Calculated properties

## tetragonal KN3 (I4/mcm), -1% uniaxial strain along [100]
MS1 results
calculated energy gap: 4.63 eV